Cu-for-W substitution at the (103)[010] symmetric tilt grain boundary in WSi₂ with the C11b structure, one solute per 1.00 nm² of boundary area | RPBE (remark: not checked against measurements) | free-surface minus interface segregation energy per solute atom (Rice-Wang, negative = embrittling), with the most stable site on either fracture surface -2.13 eV
Cl replacing Al at the coincidence heterointerface of RuAl(110) and the N-terminated (111) face of TiN, solute coverage 1 atom per 1.64 nm², 13:21 coincidence cell, 11.3° rotation, TiN strained 1.7% and -1.2% | DFT-r2SCAN (remark: this method missed its lab check; an idealized interface, with no sites tried inside the TiN; the host has moments that may be an artifact; may not be fully relaxed) | change in Griffith work of interfacial separation per solute atom (Rice-Wang, negative if embrittling), solute on the RuAl fracture surface -2.42 eV | shift in the work of separation per unit interface area due to segregation, for cleavage leaving the solute on RuAl -0.24 J m⁻²
O-doped Σ9 (114)[11̄0] symmetric tilt grain boundary in bcc W, one solute per 0.85 nm² of boundary area | DFT-PBEsol (remark: only its sign in r2SCAN was checked against measurements) | free-surface minus interface segregation energy per solute atom (Rice-Wang, negative = embrittling), with the most stable site on either fracture surface -1.98 eV
B at the (11-21)[1-100] symmetric tilt grain boundary in hcp Ru, one solute atom per 0.84 nm² | DFT-PBEsol (remark: only its sign in r2SCAN was checked against measurements) | solute-induced change in the work of separation per solute atom in the Rice-Wang model, solute staying where cleavage leaves it (negative = embrittling) -1.30 eV
Si in place of Sc at the Al₃Sc(111) / TaN(0001) (WC-type, Ta-terminated) coincidence interface, solute coverage 1 atom per 0.87 nm², 1:4 coincidence cell, 0° rotation, TaN strained -1.6% and -1.6% | RPBE (remark: the same calculation in r2SCAN missed its lab check; an idealized interface, with no sites tried inside the TaN; the conductor would break within itself first) | change in Griffith work of interfacial separation per solute atom (Rice-Wang, negative if embrittling), solute on the Al₃Sc fracture surface 0.23 eV
Mn on an Al site at the Σ5 (310)[001] symmetric tilt grain boundary of θ-phase CuAl₂, one solute per 0.91 nm² of boundary area | DFT-PBEsol (remark: not checked against measurements) | free-surface minus interface segregation energy per solute atom (Rice-Wang, negative = embrittling), with the most stable site on either fracture surface 0.15 eV
interstitial C at the coincidence interface of C54 TiSi2(001) with two sheets of graphene, one solute atom per 0.59 nm², matched at 1:4 surface cells, rotated by 0.1°, graphene strained by -2.8% and -3.4%, with a the shortest axis and c the longest | RPBE+D4 (remark: the same calculation in r2SCAN missed its lab check; an idealized interface, with no sites tried inside the graphene) | Rice-Wang cohesion enhancement per segregant atom on the graphene fracture face (negative values indicate embrittlement) 5.69 eV
Co at the coincidence interface of Ru(0001) with Ta-terminated WC-type TaN(0001), one solute atom per 1.01 nm², matched at 16:13 surface cells, rotated by 13.9°, TaN strained by 2.2% and 2.2% | DFT-r2SCAN (remark: this method missed its lab check; an idealized interface, with no sites tried inside the TaN; the host has moments that may be an artifact; the conductor would break within itself first) | ΔW_sep per solute atom (Rice-Wang), solute on the Ru fracture surface, negative for embrittlement 0.16 eV | ΔW_sep per unit area, solute staying with the Ru slab on separation 0.03 J m⁻²
manganese at the coincidence-lattice interface of ruthenium (0001) with the nitrogen-terminated (111) face of TiN, solute coverage 1 atom per 1.01 nm², 16:13 coincidence cell, 13.9° rotation, TiN strained 0.3% and 0.3% | DFT-PBEsol (remark: the same calculation in r2SCAN missed its lab check; an idealized interface, with no sites tried inside the TiN) | ΔW_sep per solute atom (Rice-Wang), solute on the Ru fracture surface, negative for embrittlement 0.58 eV
Cu at the Σ9 (114)[1-10] symmetric tilt grain boundary in fcc Rh, one solute atom per 1.23 nm² | RPBE (remark: only its sign in r2SCAN was checked against measurements; the fracture surfaces are metastable) | solute-induced change in the work of separation per solute atom in the Rice-Wang model, solute staying where cleavage leaves it (negative = embrittling) -0.31 eV
Al at the Rh(111)/β-Si₃N₄(0001) coincidence interface, solute coverage 1 atom per 1.56 nm², 25:3 coincidence cell, 30° rotation, Si₃N₄ strained 2% and 2% | DFT-r2SCAN (remark: this method missed its lab check; an idealized interface, with no sites tried inside the Si3N4; the host has moments that may be an artifact; includes a transfer of charge that parted faces wouldn't have) | change in Griffith work of interfacial separation per solute atom (Rice-Wang, negative if embrittling), solute on the Si₃N₄ fracture surface 2.45 eV | shift in the work of separation per unit interface area due to segregation, for cleavage leaving the solute on Si₃N₄ 0.25 J m⁻²
H-doped Σ3(110) twist grain boundary in bcc molybdenum, one solute per 0.84 nm² of boundary area | DFT-r2SCAN (remark: only its sign was checked against measurements) | solute-induced change in the work of separation per solute atom in the Rice-Wang model, solute staying where cleavage leaves it (negative = embrittling) -0.83 eV | ΔW_sep (solute at its as-cleaved surface site) -0.16 J m⁻²
Sc at the Al(111)/TiN(111) coincidence interface with Ti-terminated TiN, solute coverage 1 atom per 0.90 nm², 13:12 coincidence cell, 16.1° rotation, TiN strained -1.7% and -1.7% | RPBE (remark: the same calculation in r2SCAN missed its lab check; an idealized interface, with no sites tried inside the TiN; the fracture surfaces are metastable; the conductor would break within itself first) | change in Griffith work of interfacial separation per solute atom (Rice-Wang, negative if embrittling), solute on the TiN fracture surface 1.29 eV
H segregated to the coincidence interface between Mo(001) and TiN(001), solute coverage 1 atom per 0.79 nm², 8:9 coincidence cell, 45° rotation, TiN strained -0.7% and -0.7% | DFT-r2SCAN (remark: this method missed its lab check; an idealized interface, with no sites tried inside the TiN) | change in Griffith work of interfacial separation per solute atom (Rice-Wang, negative if embrittling), solute on the TiN fracture surface 0.32 eV | shift in the work of separation per unit interface area due to segregation, for cleavage leaving the solute on TiN 0.06 J m⁻²
P at the Σ11 (113)[1-10] symmetric tilt grain boundary in fcc Ir, one solute atom per 0.86 nm² | RPBE (remark: only its sign in r2SCAN was checked against measurements) | solute-induced change in the work of separation per solute atom in the Rice-Wang model, solute staying where cleavage leaves it (negative = embrittling) -1.87 eV
Mo at the Σ11 (113)[1-10] symmetric tilt grain boundary in fcc Cu, one solute atom per 0.85 nm² | DFT-r2SCAN (remark: only its sign was checked against measurements) | free-surface minus interface segregation energy per solute atom (Rice-Wang, negative = embrittling), with the most stable site on either fracture surface -0.02 eV | Δ(2γ_int), solute at its most stable site on either fracture surface 0.00 J m⁻²